## Ba2SrNa in P4mm
PBEsol results
bulk modulus: 9 GPa

## tetragonal Sr<sub>3</sub>Al<sub>2</sub>O<sub>6</sub> in I4/mmm
PBEsol results
remark: without LO-TO splitting
highest zone-center phonon frequency: 719 cm⁻¹

## Au3Ag in Pmm2, at 1.5 GPa
r²SCAN results
computed band gap: 0.00 eV

## cubic ScAgCuIn in F-43m, biaxial ε<sub>∥</sub> = +1%, (001) plane
r2SCAN+SOC results
volume: 17.8 Å³ per atom

## tetragonal K<sub>2</sub>Mg<sub>2</sub>AsP in P4mm, SL with (m, n) = (1, 1)
PET-OMAD-S (machine-learned potential) results
formation energy: -0.67 eV per atom

## wurtzite GaAs, sheared by +4.5% between the [0001] and [11-20] axes
PET-MAD-S 1.6 (machine-learned potential) results
lowest optical phonon at the zone centre (negative if imaginary): 63.57 cm⁻¹

## monoclinic CH<sub>4</sub> in C2/c
HISS results
computed smallest direct gap: 10.20 eV

## tetragonal HgCaC<sub>4</sub>N<sub>4</sub>S<sub>4</sub> in I-4
HSE06 results
remark: doubtful: it includes the strain energy of another functional's geometry
formation energy: -0.10 eV per atom